Simulation summary

neutral Ne atom interacting with a neutral Si atom in vacuum, head-on approach along the lowest potential curve found, at the stated c.m. energy by scalar-relativistic Hartree-Fock (remark: not checked against measurements) -> r_min at 1 eV 1.939 Å, r_min at 3 eV 1.568 Å, r_min at 10 eV 1.241 Å, r_min at 30 eV 1.003 Å, r_min at 100 eV 0.774 Å, r_min at 300 eV 0.559 Å
neutral Ni atom interacting with a neutral Cu atom in vacuum, head-on approach along the lowest potential curve found, at the stated c.m. energy by scalar-relativistic PBE0 (remark: not checked against measurements) -> r_min at 1000 eV 0.531 Å, r_min at 3000 eV 0.3801 Å
neutral Tc atom interacting with a neutral Ag atom in vacuum, head-on approach along the lowest potential curve found, at the stated c.m. energy by scalar-relativistic LDA (remark: not checked against measurements) -> r_min at 1000 eV 0.693 Å, r_min at 3000 eV 0.4939 Å
neutral Br atom interacting with a neutral Ag atom in vacuum, head-on approach along the lowest potential curve found, at the stated c.m. energy by scalar-relativistic Hartree-Fock (remark: not checked against measurements) -> r_min at 1000 eV 0.656 Å, r_min at 3000 eV 0.4672 Å
neutral Al atom interacting with a neutral Sb atom in vacuum, head-on approach along the lowest potential curve found, at the stated c.m. energy by scalar-relativistic PBE0 (remark: not checked against measurements) -> r_min at 1000 eV 0.541 Å
neutral Ca atom interacting with a neutral Cd atom in vacuum, head-on approach along the lowest potential curve found, at the stated c.m. energy by scalar-relativistic Hartree-Fock (remark: not checked against measurements) -> r_min at 1 eV 2.805 Å, r_min at 3 eV 2.293 Å, r_min at 10 eV 1.810 Å, r_min at 30 eV 1.438 Å, r_min at 100 eV 1.093 Å, r_min at 300 eV 0.828 Å
neutral S atom interacting with a neutral Lu atom in vacuum, head-on approach along the lowest potential curve found, at the stated c.m. energy by scalar-relativistic MP2 (remark: not checked against measurements) -> r_min at 1 eV 1.697 Å, r_min at 3 eV 1.644 Å, r_min at 10 eV 1.513 Å, r_min at 30 eV 1.304 Å, r_min at 300 eV 0.806 Å, r_min at 1000 eV 0.573 Å
neutral N atom interacting with a neutral Tl atom in vacuum, head-on approach along the lowest potential curve found, at the stated c.m. energy by scalar-relativistic r2SCAN (remark: not checked against measurements) -> r_min at 300 eV 0.693 Å, r_min at 1000 eV 0.4831 Å, r_min at 3000 eV 0.3228 Å